Calculated properties

With r2SCAN+rVV10, harmonic, we obtain for tetragonal TmTe2 [P4/nmm, No. 129] an RMS displacement of Te along one axis at 298 K (r2SCAN+rVV10) of 0.098 Å.